Computed values

reaction Mo((CH3)3CN)2Cl2* + Si* → Mo((CH3)3CN)2Cl* + SiCl* on Mo(110) by harmonic transition-state theory on r2SCAN+rVV10//rev-vdW-DF2 (remark: the same calculation in rev-vdW-DF2 missed its lab check on barriers) → base-10 logarithm of the per-site forward rate constant in s⁻¹ at 200 °C and unit coverages 1.0, base-10 logarithm of the per-site forward rate constant in s⁻¹ at 300 °C and unit coverages 3.0, base-10 logarithm of the per-site forward rate constant in s⁻¹ at 400 °C and unit coverages 4.4, lg(k_rev/s⁻¹) at 300 °C, site-normalised, unit coverages 8.5
O vacancy near the amorphous SiO₂/amorphous InGaZnO₄ interface, site with 1 Ga and 2 In neighbors in amorphous InGaZnO₄, 4.2 Å away from interface 1, electron chemical potential at the a-InGaZnO₄ VBM, with respect to O₂ molecules by HISS (remark: one site in one model; not converged with the cell's size; not checked against measurements) → formation energy, charge state 0 3.40 eV
O2 adsorbed on Ni/Si-terminated NiSi(111) by r2SCAN+rVV10//rev-vdW-DF2 (remark: the same calculation in rev-vdW-DF2 missed its lab check on binding energies) → ΔG of adsorption at 200 °C and a pressure of 10 Pa, harmonic adsorbate model -1.96 eV, ΔG of adsorption at 300 °C and a pressure of 10 Pa, harmonic adsorbate model -1.72 eV, ΔG of adsorption at 400 °C and a pressure of 10 Pa, harmonic adsorbate model -1.47 eV
rutile tin(IV) oxide (P4₂/mnm), nickel replacing tin, charge 0, atom: Sn with 6 O at 2.05 to 2.07 Å, 4.8 Å from the defect by PBEsol ΔSCF on r2SCAN geometries (remark: such values missed their lab check, which had only other elements) → Sn 3d XPS chemical shift relative to the defect-free host -0.03 eV
gas-phase dissociation GaMe(NH3) → Ga(NH3) + CH3 by r2SCAN-D4//ωB97X-D3(BJ) (remark: not checked against measurements) → dissociation energy at 0 K 2.43 eV
low-density amorphous InGaZnO₄ (5.53 g/cm³), O atom (bonded to 1 In and 2 Zn; 2.43 Å from the defect) at interstitial H (charge -1; as a hydroxyl; nearest metals Zn at 2.5 Å, Zn at 2.5 Å, Zn at 2.7 Å, Zn at 3.2 Å and Zn at 3.6 Å) by r2SCAN (remark: not checked against measurements; a learned potential made the glass; it may ionize in a larger cell; metals trap two of the electrons, and in HSE06 such forms are almost never as stable as charge +1; includes a lasting rearrangement of the glass; without the cell's charged background, about 0.2 eV higher per unit of positive charge; with the core hole its sign may differ) → ΔE_B(O 1s, initial state) with respect to the pristine-film O average -0.42 eV, change in the atom's initial-state O 1s binding energy on introducing the defect -0.28 eV
free-standing monolayer antimonene (buckled honeycomb) by HSE06 → calculated band gap energy 1.80 eV
wurtzite ZnO (P63mc), N on O's site next to a vacancy of Zn, in its lowest form at each charge by HSE06 (remark: not checked against measurements) → formation enthalpy change ΔH_f of the defect (q = -2, E_F = E_VBM) at -1.5% hydrostatic volumetric strain 38 meV, formation enthalpy change ΔH_f of the defect (q = -2, E_F = E_VBM) at +1.5% hydrostatic volumetric strain -55 meV, formation enthalpy change of the defect in charge state -2 with -2% equibiaxial strain in the (001) plane, Fermi energy at the valence-band edge -12 meV, formation enthalpy change of the defect in charge state -2 with +2% equibiaxial strain in the (001) plane, Fermi energy at the valence-band edge -91 meV, formation enthalpy change of the defect in charge state -2 with uniaxial loading along [100] to -1% strain, preferred orientation, Fermi energy at the valence-band edge -38 meV, formation enthalpy change of the defect in charge state -2 with uniaxial loading along [100] to +1% strain, preferred orientation, Fermi energy at the valence-band edge -55 meV
the aqueous cleavage of the Si-O bond of SiF3-OGe(OH)3 (a cluster model of SiGe's oxide) by OH⁻, 3 further explicit waters, etchant at 1 mol/L, associative path by ωB97M-V/SMD//B3LYP-D4 (remark: this method missed its lab check) → Gibbs energy change ΔG for forming the prereaction complex from the separated reactants at 25 °C -20.4 kJ/mol, ΔG at 25 °C from the separated reactants to the first transition state (Si–O bond formation with hydrogen transfer) -8.3 kJ/mol, ΔG(INT1, adduct) at 25 °C relative to separated reactants -88.4 kJ/mol, Gibbs free energy change ΔG on going from the separated reactants to the second TS (Si–O bond formation) at 25 °C -53.5 kJ/mol, Gibbs free energy of the second intermediate (adduct) relative to the separated reactants at 25 °C -54.0 kJ/mol, Gibbs free energy of TS3 (3 H transfers) relative to the separated reactants at 25 °C -25.6 kJ/mol
adsorbate-free Ru(0001), surface Ru atom (bonded to 9 Ru, and to Cl and Al of the adsorbate; level with the adsorbate-free surface's top heavy atom) beside reacted AlMeCl2 (split into CH3AlCl (on Ru) and Cl (on Ru)), adsorption density 0.99 nm⁻² by RPBE ΔSCF on r2SCAN+rVV10 geometries (remark: its lab check passed, but had no case like this; other products may be lower) → binding energy E_b of the ruthenium 3d5/2 level with respect to the Fermi energy after calibration to one experimental line 279.81 eV, Ru 3d5/2 chemical shift referenced to the substrate's own Ru 3d5/2 line -0.19 eV
Ta_Al substitutional defect at the 180° DW on (101̄0) in wz-AlN, IDB* (zigzag) domain wall, total defect charge q = +2, one per 93 Å² of wall area by HSE06 on r2SCAN+rVV10 geometries (remark: not checked against measurements; uncorrected for its images' field, which can attract the wall) → defect–wall interaction energy, with attraction counted as positive 0.114 eV, absolute domain-to-domain energy difference of the defect 0.000 eV
aqueous cleavage of the Hf-O bond of Hf(OH)3-OTi(OH)3 (a cluster model of doped or mixed HfO2) by HF2⁻, plus 3 explicit H2O, etchant conc. 1 M, route beginning with attachment of the incoming group to the metal by r2SCAN-D4/SMD//B3LYP-D4 (remark: this method missed its lab check; another path, with a much lower barrier, may be taken instead; the metal has fewer neighbors than in many solids, so may react far more easily than its film; the metal may hold too few waters; ωB97M-V's barriers on metals are below measured ones; forms with a further bridge, which can be much lower, were left out) → activation free energy at 25 °C (largest rise from the reactants or any earlier minimum) 63.5 kJ/mol, log₁₀(k_TST/s⁻¹) per bond (25 °C, [etchant] = 1 M) 1.7